Simulation summary

compound & space group & theory & mean Bader charge (Ba) [e] & mean Bader charge (Sr) [e] & mean Bader charge (Sn) [e] & mean Bader charge (Ge) [e] \\
\hline
BaGeSnSr & #38 & r2SCAN & 1.15 & 1.33 & -1.17 & -1.31 \\